Simulation summary

Task: estimate the rev-vdW-DF2 result for the reaction Ni(CH2CHCH2)(Cp)* → Ni(Cp)* + CH2CHCH2* on Ni/Si-terminated NiSi(111) precovered with 1.7 CH2CHCH2 per nm² (1.16 nm² cell) (remark: this method missed its lab check on clean surfaces' barriers; only an estimate, as no saddle converged; it binds differently on the clean surface).
Answer: E_TS(covered) − E_TS(clean), both relative to the gas phase 0.03 eV

Q: What does rev-vdW-DF2 give for IrF6* dissociation to IrF5* + F* on CO/Ir(211) with 7.3 CO species/nm² (1.09 nm² cell) (remark: this method missed its lab check on clean surfaces' barriers; the layer has a lower arrangement that the search missed; the barrier may be too high, as the path starts above the reactants' lowest state; the layer rearranges into a higher form than its reference, and a lower one may exist; it binds differently on the clean surface)?
A: The E_TS(covered) − E_TS(clean), both relative to the gas phase is 1.04 eV.

Task: estimate the rev-vdW-DF2 result for HCOOH* dissociation to COOH* + H* on C6H6/Mo(321) with 1.2 C6H6 species/nm² (1.67 nm² cell) (remark: this method missed its lab check on clean surfaces' barriers; the clean surface's cell may differ in width).
Answer: E_TS(covered) − E_TS(clean), both relative to the gas phase -0.07 eV

Task: estimate the r2SCAN+rVV10//rev-vdW-DF2 result for the reaction Al(CH3)3* → Al(CH3)2* + CH3* on Al-terminated RuAl(100) precovered with 1.9 chd per nm² (1.61 nm² cell, chd: 1,3-cyclohexadiene) (remark: the same calculation in rev-vdW-DF2 missed its lab check on clean surfaces' barriers; the clean surface's cell may differ in width).
Answer: E_TS(covered) − E_TS(clean), both relative to the gas phase -0.16 eV

Q: What does optB88-vdW//rev-vdW-DF2 give for SiH3CH3* dissociation into SiH2CH3* and H* on Si-terminated NiSi2(111) with 15.6 preadsorbed Ni atoms per nm² (1.15 nm² cell) (remark: the same calculation in rev-vdW-DF2 missed its lab check on clean surfaces' barriers; it binds differently on the clean surface)?
A: The E_TS(covered) − E_TS(clean), both relative to the gas phase is -1.76 eV.

Q: What does rev-vdW-DF2 give for dissociation of adsorbed HF into adsorbed F and H on Al-terminated Al3Ta(110) precovered with 17.2 F per nm² (1.4 nm² cell) (remark: this method missed its lab check on clean surfaces' barriers; the layer has a lower arrangement that the search missed; the surface itself rearranges; counts from the reactant's rearranged layer; the top may be too high, as its layer is in a higher form than the reactant's; may include a further rebuilding of the surface; the layer is metastable; it binds differently on the clean surface)?
A: The E_TS(covered) − E_TS(clean), both relative to the gas phase is 0.86 eV.

Q: What does optB88-vdW//rev-vdW-DF2 give for the dissociation of adsorbed HCOOH into adsorbed CHOH and O on Rh(111) at an EtCp precoverage of 1.9 nm⁻² (1.57 nm² cell) (remark: the same calculation in rev-vdW-DF2 missed its lab check on clean surfaces' barriers; the clean surface's cell may differ in width)?
A: The E_TS(covered) − E_TS(clean), both relative to the gas phase is -0.10 eV.

Q: What does RPBE//rev-vdW-DF2 give for the reaction Si3H8* + Br* → SiH3SiH2SiH2* + HBr* on Si-terminated tetragonal WSi2(112) precovered with 6.4 Br per nm² (1.24 nm² cell) (remark: the layer has a lower arrangement that the search missed; the barrier may be too high, as the path starts above the reactants' lowest state; the surface itself rearranges; the layer rearranges into a higher form than its reference, and a lower one may exist)?
A: The E_TS(covered) − E_TS(clean), both relative to the gas phase is 2.57 eV.

Task: estimate the r2SCAN+rVV10//rev-vdW-DF2 result for the SiH3Cl* → SiH2Cl* + H* step on Si-terminated TaSi2(10-12) at a CH3 precoverage of 7.9 nm⁻² (1.53 nm² cell) (remark: the same calculation in rev-vdW-DF2 missed its lab check on clean surfaces' barriers; the layer has a lower arrangement that the search missed; the surface itself rearranges).
Answer: E_TS(covered) − E_TS(clean), both relative to the gas phase 0.59 eV

Task: estimate the rev-vdW-DF2 result for the cleavage of SiH2Cl2* into SiHCl2* and H* on the (100) face of Co/Si-terminated CoSi predosed with 3.2 Me-amd per square nanometre (1.56 nm² cell, Me-amd: N,N'-dimethylacetamidinate) (remark: this method missed its lab check on clean surfaces' barriers; the layer has a lower arrangement that the search missed; only an estimate, as no saddle converged; it binds differently on the clean surface; the clean surface's cell may differ in width; the top lies below the separated reactants or products).
Answer: E_TS(covered) − E_TS(clean), both relative to the gas phase 0.87 eV

Q: What does RPBE//rev-vdW-DF2 give for the reaction Al(CH3)2Cl* → Al(CH3)2* + Cl* on Al-terminated γ-TiAl(110) precovered with 6.6 I per nm² (1.37 nm² cell) (remark: the surface itself rearranges; the layer rearranges into a higher form than its reference, and a lower one may exist; may include a further rebuilding of the surface; it binds differently on the clean surface)?
A: The E_TS(covered) − E_TS(clean), both relative to the gas phase is 1.11 eV.

Task: estimate the optB88-vdW//rev-vdW-DF2 result for the reaction Co(CO)3(NO)* → Co(CO)3* + NO* on Al/Co-terminated CoAl(110) precovered with 14.3 Al per nm² (0.91 nm² cell) (remark: the same calculation in rev-vdW-DF2 missed its lab check on clean surfaces' barriers; the surface itself rearranges; only an estimate, as no saddle converged; the clean surface's value is doubtful).
Answer: E_TS(covered) − E_TS(clean), both relative to the gas phase 0.00 eV

Task: estimate the rev-vdW-DF2 result for the reaction SiHCl3* → SiHCl2* + Cl* on Si-terminated Mo3Si(110) precovered with 5.9 I per nm² (1.35 nm² cell) (remark: this method missed its lab check on clean surfaces' barriers; the layer rearranges into a higher form than its reference, and a lower one may exist; only an estimate, as no saddle converged; it binds differently on the clean surface; the clean surface's value is doubtful).
Answer: E_TS(covered) − E_TS(clean), both relative to the gas phase 2.11 eV

Task: estimate the rev-vdW-DF2 result for the reaction Co(tmeda)Cl2* → Co(CH3N(CH2)CH2CH2N(CH3)CH3)Cl2* + H* on Si-terminated CoSi2(111) precovered with 8.1 Cl per nm² (1.49 nm² cell, tmeda: tetramethylethylenediamine) (remark: this method missed its lab check on clean surfaces' barriers; the barrier may be far too high, as the path may not begin at the reactant's lowest pose; the surface itself rearranges; the clean surface was searched harder than the layer; it binds differently on the clean surface).
Answer: E_TS(covered) − E_TS(clean), both relative to the gas phase 2.45 eV

Q: What does r2SCAN+rVV10//rev-vdW-DF2 give for CH3CH2I* dissociation into C2H5* + I* on the Ru(0001) surface at an acac coverage of 2.5 nm⁻² (1.59 nm² cell, acac: acetylacetonate) (remark: the same calculation in rev-vdW-DF2 missed its lab check on clean surfaces' barriers; the clean surface's cell may differ in width)?
A: The E_TS(covered) − E_TS(clean), both relative to the gas phase is 0.03 eV.

Task: estimate the optB88-vdW//rev-vdW-DF2 result for the reaction SiH3N(CH3)2* → N(CH3)2* + SiH3* on Ru/Si-terminated CsCl-type RuSi(110) precovered with 12.3 O per nm² (0.97 nm² cell) (remark: the same calculation in rev-vdW-DF2 missed its lab check on clean surfaces' barriers; the surface itself rearranges; counts from the reactant's rearranged layer; the top may be too high, as its layer is in a higher form than the reactant's; the search may have missed a lower arrangement of the layer; may include a further rebuilding of the surface; it binds differently on the clean surface).
Answer: E_TS(covered) − E_TS(clean), both relative to the gas phase 2.20 eV

Task: estimate the optB88-vdW//rev-vdW-DF2 result for Pt(CH3)2(CO)2* → Pt(CH2)(CH3)(CO)2* + H* on Si-terminated PtSi(011) (b < a < c) with 5.7 I nm⁻² preadsorbed (1.58 nm² cell) (remark: the same calculation in rev-vdW-DF2 missed its lab check on clean surfaces' barriers; the surface itself rearranges; it binds differently on the clean surface).
Answer: E_TS(covered) − E_TS(clean), both relative to the gas phase 2.72 eV

Task: estimate the rev-vdW-DF2 result for the reaction SiH3CH3* → SiH2CH3* + H* on Si-terminated tetragonal MoSi2(112) precovered with 4.0 N(CH3)2 per nm² (1.24 nm² cell) (remark: this method missed its lab check on clean surfaces' barriers; the barrier may be too high, as the path starts above the reactants' lowest state; the saddle has no imaginary mode on a rigid slab; the barrier may be too low, as DFT didn't follow the whole path; it binds differently on the clean surface).
Answer: E_TS(covered) − E_TS(clean), both relative to the gas phase 0.69 eV

Q: What does rev-vdW-DF2 give for the reaction SiHCl3* → SiHCl2* + Cl* on Si-terminated MnP-type RhSi(011) (axes b < a < c) precovered with 10.1 F per nm² (1.58 nm² cell) (remark: this method missed its lab check on clean surfaces' barriers; the layer has a lower arrangement that the search missed; the surface itself rearranges; counts from the reactant's rearranged layer; the top may be too high, as its layer is in a higher form than the reactant's; may include a further rebuilding of the surface; the clean surface's value is doubtful; it binds differently on the clean surface)?
A: The E_TS(covered) − E_TS(clean), both relative to the gas phase is 1.77 eV.

Task: estimate the r2SCAN+rVV10//rev-vdW-DF2 result for the reaction SiHCl3* → SiHCl2* + Cl* on Si-terminated NbSi2(10-12) precovered with 5.2 I per nm² (1.53 nm² cell) (remark: the same calculation in rev-vdW-DF2 missed its lab check on clean surfaces' barriers; the clean surface's value is doubtful; it binds differently on the clean surface).
Answer: E_TS(covered) − E_TS(clean), both relative to the gas phase 1.53 eV

Task: estimate the rev-vdW-DF2 result for the reaction AlH3(N(CH3)3)* → AlH2(N(CH3)3)* + H* on Al/Rh-terminated RhAl(110) precovered with 15.8 Rh per nm² (1.01 nm² cell) (remark: this method missed its lab check on clean surfaces' barriers; the clean surface's value is doubtful).
Answer: E_TS(covered) − E_TS(clean), both relative to the gas phase -0.58 eV

Q: What does rev-vdW-DF2 give for the reaction SiCl4* → SiCl3* + Cl* on Ni-terminated δ-Ni2Si(100) (axes b < a < c) precovered with 15.3 Si per nm² (1.05 nm² cell) (remark: this method missed its lab check on clean surfaces' barriers; it binds differently on the clean surface; the clean surface's value is doubtful)?
A: The E_TS(covered) − E_TS(clean), both relative to the gas phase is 0.76 eV.